| Formula | Symmetry | Case | Theory | Remark | Result |
|---|---|---|---|---|---|
| Mo<sub>3</sub>Si | Pm-3n, no. 223 | Pd at the Si position (Pd<sub>Si</sub>), Δμ<sub>i</sub> ≤ 0 and vacancy E<sub>f</sub> ≥ 0 as the only bounds on the rich limits, no limits from other compounds | PBEsol on r²SCAN geometries | not checked against measurements | solution energy of Pd under Mo-rich conditions, relative to bulk Pd 0.05 eV; solution energy of Pd under Si-rich conditions, relative to bulk Pd 1.53 eV |
| PtAl<sub>2</sub> | Fm-3m, no. 225 | Sb at the Al position (Sb<sub>Al</sub>) | optB86b-vdW on r²SCAN geometries | not checked against measurements | solution energy of Sb relative to bulk Sb and bulk Al 1.07 eV |
| IrSi | Pnma | V on Si's site, rich limits set by the pure elements or spontaneous vacancies, ignoring other compounds | r²SCAN | not checked against measurements | solution energy of V under Ir-rich conditions, relative to bulk V -0.17 eV; solution energy of V under Si-rich conditions, relative to bulk V 1.29 eV |
| NiSi<sub>2</sub> | Fm-3m, no. 225 | Ru at the Ni position (Ru<sub>Ni</sub>) | RPBE on r²SCAN geometries | not checked against measurements | solution energy of Ru relative to bulk Ru and bulk Ni -0.46 eV |